First-principles data

AuAsTe (space group C2/m), (001) surface, 6.6 Å film | HSE06 | calculated energy gap: 0.76 eV
Zr3Ba2O8 (space group C2/m), (110) face, 17.2 Å thick film | HSEsol | calculated energy gap: 5.05 eV
HgCsFCl2 (space group P21/m) | HSE06 | calculated energy gap: 3.96 eV
Zn4Ag (space group Immm) | r2SCAN | calculated energy gap: 0.00 eV
BiAs3Se6 (space group P21/m), (010) surface, 5.7 Å film | HSE06 | calculated energy gap: 0.99 eV
ZnK4As2 (space group R-3m) | revTPSS | calculated energy gap: 0.95 eV
PdPt3Hf2 (space group P4mm), (110) face, 4.8 Å thick film | r2SCAN | calculated energy gap: 0.00 eV
La4Ag2O (space group I4/mmm), (100) surface, 12.4 Å film | r²SCAN+D4 | calculated energy gap: 0.00 eV